DFT results

With DFT-HSE06, we obtain for Ga on Zr's site next to N on O's site in monoclinic ZrO2 (P21/c) (charge +3, spin 1/2, on the O site with 3 Zr at a mean 2.09 Å, about C1 symmetry, nucleus: Zr with 7 O at 2.07 to 2.31 Å, 3.26 Å from the atom with the most spin) (remark: the isotropic part is numerically unsure by about 3 MHz; the isotropic part lacks core polarization) an isotropic ⁹¹Zr hyperfine coupling a of -17.4 MHz.